RPBE-D3//r2SCAN+rVV10 run on dried amorphous SiO2 with strained, exposed Si sites, 1.4 free OH/nm² and adsorbed HfCl4, molecular adsorbate, areal density 0.69 nm⁻² (remark: the same calculation in r2SCAN+rVV10 missed its lab check; one small patch, and a learned potential made the glass; the surface is metastable, as it has a lower form; at best metastable, as a reacted form is lower in r2SCAN+rVV10) finished: Ead (negative values indicate attraction to the surface) = -0.95 eV
RPBE//rev-vdW-DF2 run on Al(CH3)3 adsorbed on Mo(110) already carrying 3.6 CH3 adsorbates per square nanometre, in-plane cell area 1.12 nm² (remark: the same calculation in rev-vdW-DF2 missed its lab check on clean surfaces) finished: adsorption energy, with more negative values meaning stronger binding = 0.05 eV
r2SCAN+rVV10 run on thiophene adsorbed on hydroxylated monoclinic HfO2(-111), with 2.3 terminal OH and 2.3 bridging OH per nm², molecular adsorbate, areal density 0.76 nm⁻² (remark: not checked against measurements) finished: Ead (negative values indicate attraction to the surface) = -0.87 eV
HSE06-D3//r2SCAN+rVV10 run on InMe3 adsorbed on Si(100)-(2×1), with one F on each dimer atom, molecular adsorbate, areal density 0.85 nm⁻² (remark: not checked against measurements; at best metastable, as a reacted form is lower in r2SCAN+rVV10) finished: Ead (negative values indicate attraction to the surface) = -0.47 eV
r2SCAN+rVV10 run on NF3(ads) on bare α-phase Al2O3(0001), molecular adsorbate, areal density 0.73 nm⁻² (remark: not checked against measurements; at best metastable, as a reacted form is lower in r2SCAN+rVV10) finished: Ead (negative values indicate attraction to the surface) = -0.60 eV
r2SCAN+rVV10 run on MeSO3H adsorbed on β-Si3N4(0001) with 6.0 NH2 and 6.0 NH per nm², molecular adsorbate, areal density 0.67 nm⁻² (remark: not checked against measurements; at best metastable, as a reacted form is lower in r2SCAN+rVV10) finished: Ead (negative values indicate attraction to the surface) = -0.53 eV
rev-vdW-DF2 run on AlMe2(OiPr) adsorbed on TiN(111), with a full layer of O in the places of the next N, molecular adsorbate, areal density 1.08 nm⁻² (remark: not checked against measurements; an idealized termination; counts from the monomer, though the vapour can be largely dimers; a bond of the surface opens) finished: Ead (negative values indicate attraction to the surface) = -1.88 eV
rev-vdW-DF2 run on BuOH adsorbed on W(110), with half a layer of O in threefold hollows (2×1), coverage 0.88 per nm², intact (remark: not checked against measurements) finished: Ead (negative values indicate attraction to the surface) = -1.04 eV